At the PBEsol level, ordered In0.4Al0.6P0.2As0.8 (space group Imm2) shows a formation energy of -0.34 eV/atom.

At the PBEsol level, LaHfPO6 (space group P312) shows a formation energy of -3.02 eV/atom.

At the PBEsol level, Pb2SnSTe2 (space group I4/mmm) shows a formation energy of -0.33 eV/atom.

At the SevenNet-l3i5 (machine-learned potential) level, ordered Mg2Si0.75Ge0.25O4 (space group Pm) shows a formation energy of -2.69 eV/atom.

According to rMS-RPBEl, In4AlAsSb4 (space group R3m) (remark: doubtful: it includes the strain energy of another functional's geometry) has a formation energy of -0.12 eV/atom.

According to RPA@r2SCAN, 6H-SiC (space group P63mc) (started as P63mc) has a formation energy of -0.34 eV/atom. In experiments on it, the formation enthalpy is -65.2 kJ/mol (6H, 298 K).

According to BEEF-vdW, LaCdPS (space group R-3m) has a formation energy of -1.23 eV/atom.

At the PBEsol level, PbBi2O6 (space group P-31m) shows a formation energy of -0.90 eV/atom.

At the PBEsol level, Ag2SiSSe2 (space group Cmc21) shows a formation energy of -0.27 eV/atom.

At the SCAN level, Sn3S2Se4 (space group P-3m1) (P-3m1 order with 33% unlike pairs) (remark: doubtful: it includes the strain energy of another functional's geometry) shows a formation energy of -0.38 eV/atom.

At the SevenNet-l3i5 (machine-learned potential) level, Ag2Cu5 (space group R-3m) shows a formation energy of 0.09 eV/atom.

At the r2SCAN level, Re2GaC (space group P-6m2) shows a formation energy of 0.17 eV/atom.

At the AM05 level, In3Al3P4As2 (space group P3m1) (remark: doubtful: it includes the strain energy of another functional's geometry) shows a formation energy of -0.31 eV/atom.

At the PET-OMat-S (machine-learned potential) level, La2PdNiSn2 (space group P-6m2) (remark: doubtful: it relaxed to a cell whose proportions differ from the given one's by over 8%) shows a formation energy of -0.72 eV/atom.

At the r2SCAN+rVV10 level, V2GaCl6 (space group C2/m) shows a formation energy of -1.49 eV/atom.

According to HSE06, ZrW2TaSi4 (space group C2/m) (remark: doubtful: it includes the strain energy of another functional's geometry) has a formation energy of -0.07 eV/atom.

According to r2SCAN, TaWMo4RuIr (space group Pmm2) has a formation energy of -0.08 eV/atom.

According to BEEF-vdW, LaPb (space group Pm-3m) has a formation energy of -0.49 eV/atom.

According to MACE-MPA-0+D3(BJ) (machine-learned potential), ordered CdAl0.5In1.5O4 (space group R-3m) has a formation energy of -1.88 eV/atom.

At the HSE06 level, HfVPtS6 (space group Cm) (remark: doubtful: it includes the strain energy of another functional's geometry) shows a formation energy of -1.00 eV/atom.

According to PET-OMat-S (machine-learned potential), LaCr2SiGeC (space group P4mm) has a formation energy of -0.42 eV/atom.

At the PET-OMat-S (machine-learned potential) level, Fe3Ir13 (space group Amm2) shows a formation energy of -0.03 eV/atom.

At the SOGGA11 level, HMnOCl (space group Cmc21) (remark: doubtful: it includes the strain energy of another functional's geometry) shows a formation energy of -0.89 eV/atom.

According to PBEsol, SrPdF6 (space group R-3) has a formation energy of -2.34 eV/atom.

According to r2SCAN, Ni5GeSi (space group P4/mmm) has a formation energy of -0.34 eV/atom.

At the MACE-MPA-0 (machine-learned potential) level, NaZnGa2 (space group Cmcm) shows a formation energy of -0.12 eV/atom.

At the r2SCAN level, Ni3AgCu2Al2 (space group R3m) shows a formation energy of -0.18 eV/atom.

At the SG4 level, Sn5CdTe6 (space group C2/m) shows a formation energy of -0.30 eV/atom.

According to HSE06, ordered Mg0.25Zn0.75S0.5Se0.5 (space group Fmm2) has a formation energy of -1.03 eV/atom.

According to SevenNet-l3i5 (machine-learned potential), ZnAl2SnO6 (space group R3) (R3 order with 77% unlike pairs) has a formation energy of -2.22 eV/atom.

According to PBEsol, Ge3Si4C5 (space group P3m1) has a formation energy of 0.59 eV/atom.

According to LDA, Hf2InC MAX phase (space group P63/mmc) (remark: doubtful: it includes the strain energy of another functional's geometry) has a formation energy of -0.81 eV/atom.